monoclinic HfO2 (P21/c), Mg on Hf's site next to Si on Hf's site, charge -2, C1 symmetry, local vibrational mode: the 2nd highest of 2, mainly a stretch of O-Si; HSE06 at r2SCAN's lattice (remark: its lab check passed, but had no case like this; may lie within the host's longitudinal optical band); wave number within the harmonic approximation: 877 cm^-1
bare AlN(10-10), band of the symmetric C-H stretch of CH3 bonded to Al and Si (one mode per cell) at the reacting site after the step SiMe3(NMe2) → SiMe3* + NMe2*, 0.9 nm² cell; r2SCAN+rVV10 (remark: the product may have lower forms); wave number (harmonic): 2927 cm^-1; fundamental frequency in the Morse oscillator model: 2795 cm^-1; harmonic wavenumber ν̃ of the deuterated analogue (D instead of H): 2115 cm^-1
α-cristobalite SiO2(101) with 4.9 single silanols per nm², band of the symmetric Ru-C stretch of CH bonded to two C and Ru (one mode per cell) at the reacting site after the step O-H* + RuCp2 → O-Ru(C5H5)* + CpH, 1.6 nm² cell; GGA-PBEsol (remark: such values missed their lab check in r2SCAN+rVV10; the product may have lower forms; less sure, as it couples to atoms that were held); wave number (harmonic): 439 cm^-1
Si, nitrogen–bismuth defect pair (N_i–Bi_Si), charge +2, Cs symmetry, local vibrational mode: the 3rd highest of 3, mostly of atoms other than the defect's N; PBEsol at r2SCAN's lattice; ω_harm (64-site cell, 1 k-point): 535 cm^-1
H-terminated Ge(001)-(2×1), band of the bend of GeH bonded to two Ge (mixed with the bend of H bonded to two Ge; the lower in wavenumber of 2 such; one mode per cell) at the reacting site after the step H* + H* → H2(g) (with both atoms from the first of two neighbouring top atoms that aren't dimerised (GeH-H and GeH-H); each site atom also has an outer H), slab model with a cell area of 2.6 nm²; r2SCAN+rVV10 (remark: the product may have lower forms); wave number (harmonic): 361 cm^-1; harmonic wavenumber ν̃ of the deuterated analogue (D instead of H): 257 cm^-1
monoclinic ZrO2 (P2_1/c, #14), carbon at an interstitial site, charge +2, C1 symmetry, local vibrational mode: the highest of 3; r²SCAN (remark: its lab check passed, but had no case like this); wave number within the harmonic approximation: 1282 cm^-1; ω_harm (¹²C → ¹³C at the defect's C): 1250 cm^-1; harmonic frequency ω with an O atom 1.31 Å away from the defect's C labeled as ¹⁸O instead of ¹⁶O: 1263 cm^-1
2H-MoS2, sulfur-site nitrogen, 2H polytype, at the measured lattice, charge 0, C3v symmetry, local vibrational mode: the 3rd highest of 3, mostly of atoms other than the defect's N, in a phonon gap; GGA-PBEsol (remark: its lab check passed, but had no case like this); wave number within the harmonic approximation: 248 cm^-1
gaseous GaH2I, name: dihydridoiodogallium; ωB97X-D3(BJ); harmonic frequency ω_1 (of 6 modes, lowest first): 267 cm^-1; harmonic frequency ω_2 (of 6 modes, lowest first): 477 cm^-1; harmonic frequency ω_3 (of 6 modes, lowest first): 605 cm^-1; harmonic frequency ω_4 (of 6 modes, lowest first): 744 cm^-1; harmonic frequency ω_5 (of 6 modes, lowest first): 2043 cm^-1; harmonic frequency ω_6 (of 6 modes, lowest first): 2047 cm^-1